Q: What does revTPSS give for rhombohedral CsRb2Na3P2 (space group R-3m)?
A: The formation energy from the elements is -0.26 eV atom⁻¹.

Q: What does DFT-LDA give for MgZn3Te3Se (space group Amm2)?
A: The formation energy from the elements is -0.53 eV atom⁻¹.

Task: estimate the r2SCAN meta-GGA result for cubic YScZnIn (space group F-43m).
Answer: formation energy from the elements -0.48 eV atom⁻¹

Task: estimate the vdW-DF3-opt2 result for tetragonal YAu5As (space group P4/mmm) (remark: doubtful: it includes the strain energy of another functional's geometry).
Answer: formation energy from the elements -0.29 eV atom⁻¹